Computed values

HSE06 predicts that Sc_Ga-F_i in wurtzite gallium mononitride in P63mc, no. 186 (charge 0, spin 1/2, about Cs symmetry, nucleus: Ga with 4 N at 1.95 to 1.96 Å, 2.7 Å from the atom with the most spin) (remark: this charge is never the stable one; the isotropic part lacks core polarization) has an isotropic ⁶⁹Ga hyperfine coupling a of -24.9 MHz and an axial ⁶⁹Ga hyperfine coupling b (A∥ = a + 2b) of 0.71 MHz.

HSE06 gives Ga_As-N_As in zinc blende gallium monoarsenide in F-43m, no. 216 (charge -1, spin 1/2, about C1 symmetry, nucleus: Ga with 3 As at 2.44 to 2.48 Å and 1 Ga at 2.50 Å, 2.5 Å from the atom with the most spin) (remark: the isotropic part lacks core polarization) an isotropic ⁶⁹Ga hyperfine coupling a of 475 MHz and an axial ⁶⁹Ga hyperfine coupling b (A∥ = a + 2b) of 58.1 MHz.

r2SCAN on HSE06 geometries gives Be_Ga-Li_i in beta-gallium sesquioxide in C2/m, no. 12 (charge +1, spin 1/2, on the Ga site with 4 O at a mean 1.84 Å, about Cs symmetry, nucleus: Ga with 4 O at 1.82 to 1.89 Å, 4.25 Å from the atom with the most spin, mean of 2 alike) (remark: the isotropic part lacks core polarization; in a test radical the isotropic part was over 25% off the all-electron value) an isotropic ⁶⁹Ga hyperfine coupling a of -11.1 MHz and an axial ⁶⁹Ga hyperfine coupling b (A∥ = a + 2b) of 1.16 MHz.